[r²SCAN+rVV10, from the Fermi surface] As₃Sn₄ (R3m): directionally averaged Drude plasma energy = 4.23 eV
[r²SCAN, from the Fermi surface] FeMo₅V₆ (Immm): directionally averaged Drude plasma energy = 5.83 eV
[r²SCAN, from the Fermi surface] AcNi₂Sn₂ (Fddd): directionally averaged Drude plasma energy = 3.26 eV
[r²SCAN, from the Fermi surface] IrTeY₄ (Pnma): directionally averaged Drude plasma energy = 1.60 eV
[r²SCAN, from the Fermi surface] Rh₃Ti₄ (R-3): directionally averaged Drude plasma energy = 2.88 eV
[r²SCAN+rVV10, from the Fermi surface] HgS₈Ti₅ (C2/m): directionally averaged Drude plasma energy = 1.51 eV
[r²SCAN, from the Fermi surface] Ag₂Ti₃ (I4/mmm): directionally averaged Drude plasma energy = 2.30 eV
[r²SCAN, from the Fermi surface] ordered In₀.₄Ga₀.₆ (R-3m): directionally averaged Drude plasma energy = 8.28 eV
[r²SCAN+rVV10, from the Fermi surface] GaSn₃Sr₄ (Pmm2): directionally averaged Drude plasma energy = 2.10 eV
[r²SCAN, from the Fermi surface] CaGa₄ (I4/mmm): directionally averaged Drude plasma energy = 4.99 eV
[r²SCAN, from the Fermi surface] GePt₂Rh (Fmmm): directionally averaged Drude plasma energy = 3.09 eV
[r²SCAN, from the Fermi surface] P₄Ru₆Ti (P-6m2): directionally averaged Drude plasma energy = 2.72 eV
[r²SCAN+D4, from the Fermi surface] GeTeZr (P4/nmm): directionally averaged Drude plasma energy = 3.31 eV
[r²SCAN, from the Fermi surface] GaLu₂Pd₃ (P-3m1): directionally averaged Drude plasma energy = 5.12 eV
[r²SCAN, from the Fermi surface] MoSn₂ (P6₂22): directionally averaged Drude plasma energy = 2.45 eV
[r²SCAN, from the Fermi surface] ZrS (P4/nmm): directionally averaged Drude plasma energy = 5.88 eV
[r²SCAN+rVV10, from the Fermi surface] Cs₃F₉Hg₂K (P-3m1): directionally averaged Drude plasma energy = 0.57 eV
[r²SCAN, from the Fermi surface] BaRu₄Sb₁₂ (Im-3): directionally averaged Drude plasma energy = 1.55 eV
[r²SCAN, from the Fermi surface] Mo₆NaSe₈ (R-3): directionally averaged Drude plasma energy = 1.35 eV
[r²SCAN+rVV10, from the Fermi surface] NiRh₂Se₄ (C2/m): directionally averaged Drude plasma energy = 1.66 eV
[r²SCAN, from the Fermi surface] RhRu₃ (P6₃/mmc): directionally averaged Drude plasma energy = 7.50 eV
[r²SCAN, from the Fermi surface] Al₂CaSi₂ (P-3m1): directionally averaged Drude plasma energy = 1.35 eV
[r²SCAN, from the Fermi surface] CrPd₄ (I4/m): directionally averaged Drude plasma energy = 4.01 eV
[r²SCAN, from the Fermi surface] V4AlSn (Cmmm): directionally averaged Drude plasma energy = 2.09 eV